At the OFR2 level, Al2 As1 P1 in Pmn21 shows an effective mass of electrons of 0.34 m0.
At the r²SCAN+D3(BJ) level, CH2ClI in Pna21 shows an effective mass of electrons of 1.37 m0.
At the r²SCAN level, La1 O3 Y1 in R-3 (-0.75% equibiaxial strain in (11-20)) shows an effective mass of electrons of 0.65 m0.
According to LDA, Br2 Cl4 Rb2 Se1 in I4/mmm has an effective mass of electrons of 0.52 m0.
At the mBJ level, Cr1 O8 Si1 Y2 in I-4 (at the lattice parameters of Y2SiMoO8) shows an effective mass of electrons of 4.69 m0.
According to HSE06+D3, B4 C1 Cl6 O1 in R3m (strained +3% in shear between [0001] and [11-20]) (remark: doubtful: the result may have an error that comes from the set-up or the analysis) has an effective mass of electrons of 2.64 m0.
At the LDA (VWN) level, Ba1 Bi1 Br1 Ca1 in R-3m (uniaxially strained by -4.5% along [1-100], zero transverse strain) (remark: doubtful) shows an effective mass of electrons of 0.65 m0.
According to GGA-PBEsol, As2 O6 Pb1 in P-31m (at the lattice parameters of PbV2O6) has an effective mass of electrons of 0.37 m0.
At the LDA level, Ca1 Mg2 S3 in C2/m (remark: doubtful) shows an effective mass of electrons of 0.45 m0.
According to GGA-PBEsol, B2 Ba1 Na2 O6 Sr1 in Cm (+2% equibiaxial strain in (100), other strain components zero) has an effective mass of electrons of 0.50 m0.
According to r²SCAN+D3(BJ), C6H6In2Cl2Se4 in P-1 (pressurized to 1 GPa) has an effective mass of electrons of 0.99 m0.
According to GGA-PBEsol, Au4 Co1 S7 Sn2 in C2 (remark: not the ground state; doubtful: the gap is so narrow that the bands may be inverted) has an effective mass of electrons of 1.26 m0.